DFT results

Calculations on a (110)-oriented surface of cubic Ni2CuSb in Fm-3m, cubic (thickness t = 10.4 Å) with r²SCAN yield a work function of 4.67 eV.

Calculations on the Mo_{Rh} defect in cubic VRh3 in Pm-3m, cubic (substitution level 1/24) with r2SCAN+SOC yield a density of states within about 0.4 eV of the Fermi level of 0.716 states/eV per atom.

With GGA-PBEsol, we obtain for ZrGa2Al3 in C2/c a lowest optical phonon at the zone centre (negative if imaginary) of 56.43 cm⁻¹.

Calculations on a (110)-oriented surface of tetragonal MoRuAl in I4mm, tetragonal (thickness t = 4.2 Å) with PET-OMat-S (machine-learned potential) yield a surface energy of 2.42 J/m².

With r2SCAN+rVV10, we obtain for the Pb_{Na} defect (site 1 of 2) in monoclinic Na2InRhO4 in P2/m, monoclinic (substitution level 1/8) a calculated widest gap near the Fermi level of 1.383 eV and a calculated gap between filled and empty levels of 0.000 eV.

With PBEsol+D3, we obtain for a (100)-oriented surface of tetragonal ordered Cs0.5Li0.5Cl in P4/nmm, tetragonal (thickness t = 12.1 Å) a calculated smallest direct gap of 4.761 eV.

Calculations on CsCdCl2Br in P4/mmm with GGA-PBEsol yield a lattice constant a of 5.218 Å and a lattice constant c of 5.460 Å.

With rev-vdW-DF2, we obtain for tetragonal Mg4ZnSn3 in P4/mmm, tetragonal a density of states within about 0.2 eV of the Fermi level of 0.400 states/eV per atom.

With HSE, we obtain for the V_{Te}⁰ defect (site 7 of 7) in rhombohedral MgCd5ZnTe7 in R3m, rhombohedral (periodic cell with 42 atoms) a calculated widest gap near the Fermi level of 1.603 eV and a calculated gap between filled and empty levels of 1.603 eV.

Calculations on Sn substituting for In in TaNbIn in I4mm (1 in 9) with mBEEF yield a density of states within about 0.4 eV of the Fermi level of 0.729 states/eV per atom.

With DFT-LDA, we obtain for a (101) film of CuGa2Te4 (about 10 Å thick (on the ordered crystal's own axes), with Se for the outermost Te) a work function of 5.53 eV.

With DFT-LDA, we obtain for a (001)-oriented surface of monoclinic Bi3GaO6 in P21/c, monoclinic (thickness t = 12.2 Å) (remark: doubtful: the cells may differ in a second way, such as a distortion that only some of them made, so their differences needn't come from the stated change) an ionization energy of 4.78 eV.

With HSE, we obtain for tetragonal Pd2AuCu3 in P4/mmm, tetragonal a calculated band gap of 0.00 eV.

Calculations on rhombohedral HgGeF6 in R-3, rhombohedral with HSE yield a lattice constant a of 5.341 Å and a lattice constant c of 14.22 Å.

With PET-MAD-S 1.6 (machine-learned potential), we obtain for the P_{C} defect in orthorhombic VMoC in Pca21, orthorhombic (substitution level 1/8) a substitution energy of 1.15 eV.

Calculations on a (010)-oriented surface of monoclinic Tl2Cu2ZrS4 in C2/m, monoclinic (thickness t = 7.4 Å) with GGA-PBEsol yield a calculated smallest direct gap of 1.310 eV.

With HSE12s, we obtain for Pb substituting for Si (site 1 of 8) in GeSi8C in R3m (1 in 32) a density of states within about 0.4 eV of the Fermi level of 0.057 states/eV per atom.

With HSE, we obtain for the Bi_{Sn} defect (next to 1 Ge and 3 Sn) in trigonal Sn5Ge7 in P3, trigonal (substitution level 1/15) a substitution energy of 0.68 eV.

Calculations on the Ge_{In} defect (site 4 of 6) in monoclinic In6AlSb7 in Cm, monoclinic (substitution level 1/18) with GGA-PBEsol (remark: doubtful) yield a substitution energy of 0.87 eV.

With r²SCAN, we obtain for Cd substituting for Ag (site 2 of 2) in Mg4Ag3Ga in P4/mmm (1 in 12) a substitution energy of 0.28 eV.

With rev-vdW-DF2, we obtain for tetragonal Ni10PbSiAs2 in I4/mmm, tetragonal (remark: doubtful: it includes the strain energy of another functional's geometry) a formation energy of -0.17 eV per atom.

With r²SCAN, we obtain for the Ga_{Ru}⁰ defect in tetragonal SrRuIrGa2 in I-4m2, tetragonal (periodic cell with 25 atoms) (remark: doubtful: the average over energy may be far from the value at the Fermi level itself, and can even change the other way) a density of states within about 0.4 eV of the Fermi level of 0.461 states/eV per atom.

Calculations on the Y_{Ta} defect in wolframite-type InTaO4 (substitution level 1/4) with r2SCAN+D3(BJ)-ATM yield a calculated widest gap near the Fermi level of 3.676 eV and a calculated gap between filled and empty levels of 0.270 eV.

Calculations on the (001) surface of MgAgCu in P4/nmm (10.0 Å film) with GGA-PBEsol yield a density of states within about 0.2 eV of the Fermi level of 0.366 states/eV per atom.